Calculated properties

Within PBEsol, BaFe2HfO6 (R3) ((0001)-plane biaxial strain: -1.2%) (remark: doubtful) is found to have a mean electron mass of 5.71 electron masses.

Within PBE, Tl2ZnZrS4 (C2/m) (+1% biaxial strain in the (001) plane) is found to have a mean electron mass of 0.64 electron masses.

AlB7N8 (P-6m2) (at 1.5 GPa) was studied in PBE+D3(BJ), where its mean electron mass equals 0.60 electron masses.

Within LDA, Tl2CdSnTe4 (I-42m) (under uniaxial strain of +0.75% in the [110] direction) (remark: doubtful) is found to have a mean electron mass of 0.17 electron masses.

Within PBE+D3(BJ), Sn2GeSiO8 (I-4) is found to have a mean electron mass of 0.20 electron masses.

Ba2SrHf3O9 (P4/mmm) was studied in r²SCAN, where its mean electron mass equals 0.49 electron masses.

Within revTPSS, a nanosheet of ordered GeS0.5Se0.5 (biaxial strain ε_∥ = +2.4%) (remark: doubtful) is found to have a mean electron mass of 0.23 electron masses.

Within r²SCAN, ordered Ge0.5Si2.5N4 (I-4) ((100)-plane biaxial strain: +4.5%) is found to have a mean electron mass of 0.56 electron masses.

In experiments on unstrained ZnS (phase not stated), the electron mass is 0.28 m_e (300 K). 10H-ZnS (P63mc) (+1.6% biaxial strain in the (0001) plane, other dimensions held) was studied in r²SCAN, where its mean electron mass equals 0.19 electron masses.

Within AM05, Al3As2Sb (I-4m2) (remark: doubtful) is found to have a mean electron mass of 0.13 electron masses.

Within PBEsol, a sheet of WSSe (+2% biaxial strain in its plane) is found to have a mean electron mass of 0.30 electron masses.

Within PBEsol, Sn3GeSi2N8 (Imm2) ((010)-plane biaxial strain: -1.6%) is found to have a mean electron mass of 0.21 electron masses.